At the r²SCAN level, tetragonal Zr2AgIn in I4/mmm, #139 shows a small-sphere absorption in water over the 400–700 nm range of 17 μm²/μm³ and a small-sphere absorption in water over the 700–1350 nm range of 7.5 μm²/μm³.
At the r²SCAN level, CaIn15Sn4 in P4/mmm shows a small-sphere absorption in water over the 400–700 nm range of 4.8 μm²/μm³ and a small-sphere absorption in water over the 700–1350 nm range of 1.3 μm²/μm³.
At the r²SCAN level, YRu in P63/mmc shows a small-sphere absorption in water over the 400–700 nm range of 9.8 μm²/μm³ and a small-sphere absorption in water over the 700–1350 nm range of 4.8 μm²/μm³.
According to r²SCAN, cubic Y2PdGa6 in Fm-3m, #225 has a small-sphere absorption in water over the 400–700 nm range of 12 μm²/μm³ and a small-sphere absorption in water over the 700–1350 nm range of 4.2 μm²/μm³.
At the r²SCAN level, Pd2IrTe2 in Ibam shows a small-sphere absorption in water over the 400–700 nm range of 16 μm²/μm³ and a small-sphere absorption in water over the 700–1350 nm range of 5.1 μm²/μm³.
At the r²SCAN+rVV10 level, monoclinic Rb(NH3)2Se in C2/c, #15 shows a small-sphere absorption in water over the 400–700 nm range of 4.5 μm²/μm³ and a small-sphere absorption in water over the 700–1350 nm range of 18 μm²/μm³.
According to r²SCAN, orthorhombic PdCu5Zn6 in Cmmm, #65 has a small-sphere absorption in water over the 400–700 nm range of 29 μm²/μm³ and a small-sphere absorption in water over the 700–1350 nm range of 0.60 μm²/μm³.
At the r²SCAN level, monoclinic Ca3Ga3Al in C2/m, #12 shows a small-sphere absorption in water over the 400–700 nm range of 17 μm²/μm³ and a small-sphere absorption in water over the 700–1350 nm range of 5.9 μm²/μm³.
At the r²SCAN level, orthorhombic TaNi3Pd2 in Cmmm, #65 shows a small-sphere absorption in water over the 400–700 nm range of 10 μm²/μm³ and a small-sphere absorption in water over the 700–1350 nm range of 2.8 μm²/μm³.
According to r²SCAN, cubic TaWO6 in Fm-3m, #225 has a small-sphere absorption in water over the 400–700 nm range of 2.2 μm²/μm³ and a small-sphere absorption in water over the 700–1350 nm range of 4.9 μm²/μm³.
According to r²SCAN, Mn2RhAuN in P4/mmm has a small-sphere absorption in water over the 400–700 nm range of 14 μm²/μm³ and a small-sphere absorption in water over the 700–1350 nm range of 4.4 μm²/μm³.
At the r²SCAN level, tetragonal Ag4SbS5 in I4/m, #87 shows a small-sphere absorption in water over the 400–700 nm range of 18 μm²/μm³ and a small-sphere absorption in water over the 700–1350 nm range of 15 μm²/μm³.
According to r²SCAN, orthorhombic LuNiAl4 in Cmcm, #63 has a small-sphere absorption in water over the 400–700 nm range of 11 μm²/μm³ and a small-sphere absorption in water over the 700–1350 nm range of 4.3 μm²/μm³.
At the r²SCAN level, monoclinic Ca2Fe2C3 in C2/m, #12 shows a small-sphere absorption in water over the 400–700 nm range of 13 μm²/μm³ and a small-sphere absorption in water over the 700–1350 nm range of 8.6 μm²/μm³.
At the r²SCAN level, cubic Mn5AuS8 in F-43m, #216 shows a small-sphere absorption in water over the 400–700 nm range of 16 μm²/μm³ and a small-sphere absorption in water over the 700–1350 nm range of 9.6 μm²/μm³.
At the r²SCAN level, rhombohedral Ba3Pd7Cu2 in R-3m, #166 shows a small-sphere absorption in water over the 400–700 nm range of 15 μm²/μm³ and a small-sphere absorption in water over the 700–1350 nm range of 3.2 μm²/μm³.
According to r²SCAN, Y2Mg3 in P4/mmm has a small-sphere absorption in water over the 400–700 nm range of 21 μm²/μm³ and a small-sphere absorption in water over the 700–1350 nm range of 5.2 μm²/μm³.
At the r²SCAN+rVV10 level, monoclinic La4GeBiTe2 in P2/m, #10 shows a small-sphere absorption in water over the 400–700 nm range of 12 μm²/μm³ and a small-sphere absorption in water over the 700–1350 nm range of 4.8 μm²/μm³.
According to r²SCAN, monoclinic Ca2Pd2Au in C2/c, #15 has a small-sphere absorption in water over the 400–700 nm range of 24 μm²/μm³ and a small-sphere absorption in water over the 700–1350 nm range of 6.8 μm²/μm³.
At the r²SCAN level, Au5Al2Sn2 in P-1 shows a small-sphere absorption in water over the 400–700 nm range of 14 μm²/μm³ and a small-sphere absorption in water over the 700–1350 nm range of 3.1 μm²/μm³.
At the r²SCAN level, LaMgZnIn2 in I-4m2 shows a small-sphere absorption in water over the 400–700 nm range of 15 μm²/μm³ and a small-sphere absorption in water over the 700–1350 nm range of 5.2 μm²/μm³.
At the r²SCAN level, Mo2Zn2Al7 in C2/m shows a small-sphere absorption in water over the 400–700 nm range of 7.8 μm²/μm³ and a small-sphere absorption in water over the 700–1350 nm range of 4.4 μm²/μm³.
At the r²SCAN level, Ti2PtCu in P4/mmm shows a small-sphere absorption in water over the 400–700 nm range of 18 μm²/μm³ and a small-sphere absorption in water over the 700–1350 nm range of 5.0 μm²/μm³.
According to r²SCAN, cubic CaMgZnGa in F-43m, #216 has a small-sphere absorption in water over the 400–700 nm range of 20 μm²/μm³ and a small-sphere absorption in water over the 700–1350 nm range of 2.7 μm²/μm³.